First-principles data

ScGaAl2S6 in C2/c was studied in DFT-r2SCAN, where its rms displacement u_rms of Sc along [100] at T = 298 K equals 0.115 angstrom, its root mean square displacement (RMSD) of Sc along the crystallographic b axis at 298 K equals 0.092 angstrom, its u_rms of Sc along c at 298 K equals 0.089 angstrom, its rms displacement u_rms of Ga along [100] at T = 298 K equals 0.149 angstrom, its root mean square displacement (RMSD) of Ga along the crystallographic b axis at 298 K equals 0.142 angstrom and its u_rms of Ga along c at 298 K equals 0.105 angstrom.